Calculated properties

Q: What does r²SCAN+D3(BJ) give for a sheet of Pt2 S1 Se5 V1 in Cm (2 layers)?
A: The total magnetic moment per atom is 0.11 μ_B/atom.

Q: What does PBEsol give for A15 V₃Al?
A: The total magnetic moment per atom is 0.10 μ_B/atom.

Q: What does HSE06 give for double perovskite Ba₂NiMoO₆?
A: The total magnetic moment per atom is 0.20 μ_B/atom.

Q: What does PBEsol give for Cl2 Cs2 F4 Rh1 in I4/mmm?
A: The total magnetic moment per atom is 0.11 μ_B/atom.